Within DFT (PBEsol), wz-AlN:Li,Ti with 2.08% Li and 4.17% Ti as percentages of all cation sites (stress-free, Al45Ti2LiN48 SQS supercell, one configuration) (remark: the same calculation in HSE06 missed its lab check) is found to have a calculated electronic band gap (counting any defect levels) of 2.29 eV.
a 180° wall with an (010) wall plane in the polar o-phase (Pca2_1) of ZrO2 (tetragonal mode not reversed, polar layers unshifted, strain ⊥ P: -1.5% along a, 0% along b) was studied in HSE06 on r2SCAN+rVV10 geometries (remark: not checked against measurements), where its calculated electronic band gap (of a single domain, on the supercell's k-mesh) equals 5.55 eV, its calculated electronic band gap (with the walls, on the supercell's k-mesh) equals 5.54 eV, its valence band maximum relative to that of a single domain equals 0.05 eV and its conduction band edge relative to a single domain's equals 0.03 eV.